LDA gives Ag₂GeS₂Te (space group Imm2) (remark: doubtful: the gap is so narrow that the bands may be crossed or inverted) a theoretical VBM–CBM gap of 0.0 eV.

PBEsol predicts that Si₃SnTe₈ (space group C2) has a V/N of 34 Å^3/atom.